Calculated properties

RuGa15Bi8P8 (100) [C2] was studied in r²SCAN+rVV10, where its work function Φ equals 4.2 eV. Within DFT (r2SCAN), Ti4GeSi3 (100) [P21/m] is found to have a work function Φ of 3.9 eV. Within r²SCAN+rVV10, Zr5N2 (31-1) [C2/c] is found to have a work function Φ of 3.1 eV. Within DFT (r2SCAN), Hf5Zr2N2 (401) [C2/m] is found to have a work function Φ of 3.6 eV. ErPd2Ge (111) [Pnma] was studied in DFT (r2SCAN), where its work function Φ equals 4.0 eV. Within r²SCAN+rVV10, TiMoRe2 (331) [Fm-3m] is found to have a work function Φ of 4.5 eV. The (110) surface of Rh3Te2 [Cmcm] was studied in DFT (r2SCAN), where its work function Φ equals 4.7 eV. Hf5Sn2 (10-17) [R-3m] was studied in DFT (r2SCAN), where its work function Φ equals 4.1 eV. Y2Te5 (010) [Cmcm] was studied in r²SCAN+rVV10, where its work function Φ equals 5.0 eV. The (102) surface of Tb2AgZn [P4/mmm] was studied in r²SCAN+rVV10, where its work function Φ equals 3.5 eV. CuBe (211) [Pm-3m] was studied in DFT (r2SCAN), where its work function Φ equals 4.5 eV. Within DFT (r2SCAN), TiNbCu2 (001) [P4/nmm] is found to have a work function Φ of 3.9 eV. Within DFT (r2SCAN), Dy2MgSi2 (100) [P4/mbm] is found to have a work function Φ of 3.9 eV. Within DFT (r2SCAN), the (310) surface of Ta5Ru [C2/m] is found to have a work function Φ of 4.7 eV. The (130) surface of Sc4AgAlSi4 [P4/m] was studied in DFT (r2SCAN), where its work function Φ equals 3.9 eV. Within DFT (r2SCAN), Y3Sn4 (010) [Cmcm] is found to have a work function Φ of 3.6 eV. Within DFT (r2SCAN), Rh7In3 (10-3) [P21/m] is found to have a work function Φ of 4.6 eV. cubic BaMoO3 (211) was studied in r²SCAN+rVV10, where its work function Φ equals 3.4 eV. Within DFT (r2SCAN), FeGaAl (111) [Pmmm] is found to have a work function Φ of 4.7 eV. Y5Te4Se (110) [I4/m] was studied in r²SCAN+rVV10, where its work function Φ equals 3.0 eV. Within DFT (r2SCAN), Zr5TiN6 (010) [Cmcm] is found to have a work function Φ of 3.1 eV. Within vdW-DF3-opt2, YAlC (130) [Cmcm] is found to have a work function Φ of 3.2 eV. The (11-22) surface of WFe2 [P63/mmc] was studied in DFT (r2SCAN), where its work function Φ equals 4.4 eV. Within DFT (r2SCAN), Rh8Zn5B4 (150) [Cmmm] is found to have a work function Φ of 4.3 eV. Within DFT (r2SCAN), ScHf3Zr2 (30-32) [P-62m] is found to have a work function Φ of 3.5 eV. Within DFT (r2SCAN), the (10-17) surface of Mn3Pd5Sn2 [R-3m] is found to have a work function Φ of 4.3 eV. Within DFT (r2SCAN), the (107) surface of La3Cu2 [I4/mmm] is found to have a work function Φ of 2.7 eV. Within r²SCAN+rVV10, the (20-1) surface of MnTa2Te6 [C2/m] is found to have a work function Φ of 5.0 eV. NaTa3N5 (023) [Cmcm] was studied in DFT (r2SCAN), where its work function Φ equals 3.4 eV. GdMg2Ir (041) [Cmcm] was studied in DFT (r2SCAN), where its work function Φ equals 2.8 eV. Within DFT (r2SCAN), KNi2Ge2 (001) [I4/mmm] (spin polarisation off) is found to have a work function Φ of 1.3 eV. Within DFT (r2SCAN), Ca5Ac2 (107) [I4/mmm] is found to have a work function Φ of 3.0 eV.